Crystal  Case  Functional  Remark  Result
reaction Al(C2H5)(acac)* → Al(acac)* + C2H5* on Al/Co-terminated CoAl(110)  acac: acetylacetonate  r2SCAN+rVV10//rev-vdW-DF2  the same calculation in rev-vdW-DF2 missed its lab check; the program warned about an electronic state; the slab's lower magnetic state isn't used  forward barrier Ea,fwd, referenced to the adsorbed reactant 0.70 eV
the reaction CH4* → CH3* + H* on Al/Ir-terminated IrAl(110)  -  RPBE//rev-vdW-DF2  -  forward barrier Ea,fwd, referenced to the adsorbed reactant 0.93 eV; saddle-point energy with respect to the gaseous reactant 0.98 eV
dissociation of Al(Me-amd)I* into Al(Me-amd)* and I* on Al/Sc-terminated Al3Sc(111)  Me-amd: N,N'-dimethylacetamidinate  r2SCAN+rVV10//rev-vdW-DF2  the same calculation in rev-vdW-DF2 missed its lab check  forward barrier Ea,fwd, referenced to the adsorbed reactant 0.14 eV
Ti(NH)F(ads) → TiF(ads) + NH(ads) on mixed-terminated (N/Ti) TiN(100)  -  optB88-vdW//rev-vdW-DF2  the same calculation in rev-vdW-DF2 missed its lab check  forward barrier Ea,fwd, referenced to the adsorbed reactant 2.73 eV